Calculated properties

1. Y2H2BrI3 (space group P-6m2), P3m1 order with 15% unlike pairs: LDA (remark: doubtful: it includes the strain energy of another functional's geometry) E − E(P3m1 order, 20% unlike pairs) 0.707 meV per atom